Calculated properties

According to r2SCAN, a neutral indium-on-aluminum antisite defect in orthorhombic ordered In0.75Al0.25N (space group #31) (32 atoms per supercell, pure elements as reference) has a formation energy of 2.59 eV.
At the r2SCAN+rVV10 level, a neutral oxygen monovacancy in calcite-type FeBO3 (40 atoms per supercell, pure elements as reference) (remark: doubtful: it includes the strain energy of another functional's geometry) shows a formation energy of 5.70 eV.
According to OFR2, a neutral tungsten monovacancy in orthorhombic W2V2CN3 (space group #42) (24 atoms per supercell, pure elements as reference) (remark: doubtful: it includes the strain energy of another functional's geometry) has a formation energy of 2.65 eV.
According to r2SCAN, a neutral phosphorus monovacancy (site 3 of 8) in trigonal ordered In0.25Ga0.625Al0.125P (space group #156) (48 atoms per supercell, pure elements as reference) has a formation energy of 2.05 eV.
According to PBEsol, a neutral selenium monovacancy (site 1 of 2) in a sheet of HBiSe2O6 (30 atoms per supercell, pure elements as reference) has a formation energy of 3.55 eV.
At the MACE-MPA-0 (machine-learned potential) level, a neutral tantalum monovacancy (site 1 of 2) in triclinic ordered TaW0.5Mo0.5Se4 (space group #1) (24 atoms per supercell, pure elements as reference) (remark: doubtful: it includes the strain energy of another functional's geometry) shows a formation energy of 4.00 eV.
At the r2SCAN+SOC level, a neutral aluminum monovacancy in trigonal Al3RhIr2Zr3 (space group #157) (27 atoms per supercell, pure elements as reference) (remark: doubtful: it includes the strain energy of another functional's geometry) shows a formation energy of 2.78 eV.
At the HSE06 level, a neutral V interstitial in Ba3Hf2VO9 (space group P-3m1) (30-atom cell, from the pure elements) (remark: doubtful: it includes the strain energy of another functional's geometry) shows a formation energy of 2.17 eV.
According to optPBE-vdW, a neutral sodium monovacancy (site 1 of 4) in monoclinic FeNa4O3 (space group #9) (32 atoms per supercell, pure elements as reference) (remark: doubtful: it includes the strain energy of another functional's geometry) has a formation energy of 1.44 eV.
At the r2SCAN level, a neutral native sodium interstitial in trigonal ordered Rb1.5Na0.5RuO4 (space group #164) (28 atoms per supercell, pure elements as reference) shows a formation energy of -1.05 eV.
According to HSE06, a neutral rubidium monovacancy in tetragonal TaRb2SCl5 (space group #107) (36 atoms per supercell, pure elements as reference) (remark: doubtful: it includes the strain energy of another functional's geometry) has a formation energy of 5.48 eV.
According to HSE06, a neutral Al vacancy (site 1 of 6) in Al3NAsSb (space group Cm) (36-atom cell, from the pure elements) (remark: doubtful: it includes the strain energy of another functional's geometry) has a formation energy of 1.52 eV.
At the LDA level, a neutral Sb vacancy (9-fold site) in ZrSb (space group Cmcm) (36-atom cell, Sb-rich) (remark: doubtful: it includes the strain energy of another functional's geometry) shows a formation energy of 3.31 eV.
According to PET-MAD-S 1.6 (machine-learned potential), a neutral hydrogen interstitial defect in cubic WScF6 (space group #225) (32 atoms per supercell, pure elements as reference) has a formation energy of 2.50 eV.
According to PET-OMat-S (machine-learned potential), a neutral C interstitial in PtCu6 (space group I4/mmm) (35-atom cell, Pt-rich) has a formation energy of 1.98 eV.
According to r2SCAN, a neutral native oxygen interstitial in rhombohedral SnSiO3 (space group #148) (30 atoms per supercell, pure elements as reference) has a formation energy of -0.88 eV.